Crystal & Space group & Theory & Remark & ΔH_f [eV per atom] \\
\hline
Zr4Zn3In & P4/mmm & BEEF-vdW & - & -0.25 \\
Li2BaSrSb2 & No. 164 & SevenNet-l3i5 (machine-learned potential) & - & -0.96 \\
RbTlHgS2 & No. 13 & LDA & doubtful: it includes the strain energy of another functional's geometry & -0.54 \\
NiGe2 & No. 58 & HSE & - & -0.13 \\
LaCuSn3 & No. 107 & HSE & doubtful: it includes the strain energy of another functional's geometry & -0.38 \\
HfZrNi4B4 & No. 65 & MACE-MPA-0 (machine-learned potential) & - & -0.66 \\
Ba2PdH4 & No. 139 & r²SCAN & - & -0.62 \\
Zr3Ru & No. 71 & optB86b-vdW & - & -0.31 \\
Zr3CoPtNiAl3 & No. 174 & HSE & doubtful: it includes the strain energy of another functional's geometry & -0.80 \\
BaPb3Sb2O & No. 107 & r²SCAN & - & -0.71 \\
Au8OF6 & No. 148 & GGA-PBEsol & - & -0.24 \\
Mn2Ga2S5 & P-3m1 & r²SCAN & not the ground state; doubtful: it includes the strain energy of another functional's geometry & -0.93 \\
ordered GeS0.5Se1.5 & No. 12 & r²SCAN+rVV10 & - & -0.21 \\
TaVGe & No. 69 & r²SCAN+SOC & - & -0.22 \\
Mg2Y3Ag & No. 123 & HSE & - & -0.21 \\
ordered V2Te0.25Se0.75 & No. 107 & HSE06+D3(BJ) & - & -0.46 \\
KZrPO5 & No. 15 & GGA-PBEsol & - & -2.76 \\
Y3Ni2Cu & No. 123 & r²SCAN & - & -0.30 \\
CoCu4Sn & No. 216 & PET-OMat-S (machine-learned potential) & not the ground state & 0.18 \\
LaAgCdSb2 & No. 156 & HSE & - & -0.69 \\
Cd3Pt4In & No. 139 & GGA-PBEsol & - & -0.37 \\
Zn2Hg3Te5 & I-4m2 & r²SCAN & - & -0.33 \\
VNiIrPt & Pmmm & WC & doubtful: it includes the strain energy of another functional's geometry & -0.37 \\
SbAsS3 & No. 31 & LDA & doubtful: it includes the strain energy of another functional's geometry & -0.27 \\